| formula | symmetry | functional | result |
|---|---|---|---|
| orthorhombic LuCmSe<sub>3</sub> | #63 | r2SCAN+rVV10 | largest spin moment within a sphere 6.76 μB |
| monoclinic Na<sub>2</sub>S<sub>4</sub>SnU | #10 | DFT-r2SCAN | largest spin moment within a sphere 1.93 μB |
| Ca5Ge2As2 | Cmce | r2SCAN+rVV10 | largest spin moment within a sphere 0.16 μB; best other order less best altermagnet -2.4 meV per magnetic atom |
| rhombohedral Li<sub>3</sub>PuSe<sub>8</sub>Y<sub>3</sub> | #166 | r2SCAN+rVV10 | largest spin moment within a sphere 4.18 μB |
| monoclinic KNiPuSe<sub>3</sub> | #11 | r2SCAN+rVV10 | largest spin moment within a sphere 4.51 μB |
| Co2FeF6 | P42/mnm | r2SCAN+U | largest spin moment within a sphere 3.46 μB; mean spin splitting in the top 1 eV of filled states 0.011 eV; mean spin splitting in the bottom 1 eV of empty states 0.010 eV; best other order less best altermagnet 2.4 meV per magnetic atom |
| cubic Co<sub>2</sub>HfIn | #225 | DFT-r2SCAN | largest spin moment within a sphere 1.38 μB |
| Mg2Al3TiS8 | R-3m | DFT-r2SCAN | largest spin moment within a sphere 0.78 μB |
| orthorhombic As<sub>3</sub>NbV<sub>2</sub> | #26 | DFT-r2SCAN | largest spin moment within a sphere 1.49 μB; mean spin splitting in the top 1 eV of filled states 0.023 eV; mean spin splitting in the bottom 1 eV of empty states 0.037 eV; largest spin polarisation of a current 9 %; best other order less best altermagnet 10 meV per magnetic atom |
| CsRe(PO4)2 | P-3 | DFT-r2SCAN | largest spin moment within a sphere 0.93 μB |
| rhombohedral B<sub>7</sub>FMn<sub>3</sub>O<sub>13</sub> | #161 | r2SCAN+U | largest spin moment within a sphere 4.23 μB; mean spin splitting in the top 1 eV of filled states 0.011 eV; mean spin splitting in the bottom 1 eV of empty states 0.010 eV; best other order less best altermagnet 0.3 meV per magnetic atom |
| orthorhombic CsO<sub>6</sub>UW | #74 | r2SCAN+U | largest spin moment within a sphere 0.90 μB; best other order less best altermagnet -0.6 meV per magnetic atom |
| NbVO4 | P21/c | r2SCAN+U | largest spin moment within a sphere 1.54 μB; best other order less best altermagnet -33 meV per magnetic atom |
| tetragonal CrMg<sub>3</sub>Rh<sub>4</sub> | #123 | DFT-r2SCAN | largest spin moment within a sphere 2.67 μB |
| monoclinic Br<sub>6</sub>Mn<sub>2</sub>Zn | #15 | r2SCAN+U+rVV10 | largest spin moment within a sphere 4.48 μB; best other order less best altermagnet -0.3 meV per magnetic atom |
| LaMnIrGe2 | I-4m2 | DFT-r2SCAN | largest spin moment within a sphere 3.57 μB |
| tetragonal Ruddlesden–Popper Ca<sub>3</sub>Mn<sub>2</sub>O<sub>7</sub> | - | r2SCAN+U | largest spin moment within a sphere 2.47 μB |
| orthorhombic IrO<sub>4</sub>Sr | #57 | DFT-r2SCAN | largest spin moment within a sphere 0.85 μB; best other order less best altermagnet -18 meV per magnetic atom |
| tetragonal CmMnAsO | #129 | DFT-r2SCAN | largest spin moment within a sphere 6.35 μB |
| La3CoGa3 | C2/m | DFT-r2SCAN | largest spin moment within a sphere 1.54 μB |
| monoclinic As<sub>2</sub>SSc<sub>6</sub> | #12 | DFT-r2SCAN | largest spin moment within a sphere 0.25 μB |
| Ca2IrO4 | Pbca | DFT-r2SCAN | largest spin moment within a sphere 0.36 μB; best other order less best altermagnet -0.4 meV per magnetic atom |
| Ti2Fe2IrPtAl2 | P-4m2 | DFT-r2SCAN | largest spin moment within a sphere 1.69 μB |
| tetragonal Au<sub>5</sub>Mn<sub>3</sub> | #123 | DFT-r2SCAN | largest spin moment within a sphere 4.17 μB |